Computed values

Task: estimate the r²SCAN+rVV10+SOC result for tetragonal LaRu$_{2}$SiGeN in I4mm (remark: doubtful: the cell and its end members may not have kept one structure).
Answer: energy relative to the composition-weighted average of LaRu$_{2}$Si$_{2}$N and LaRu$_{2}$Ge$_{2}$N in their I4/mmm forms -0.580 meV per atom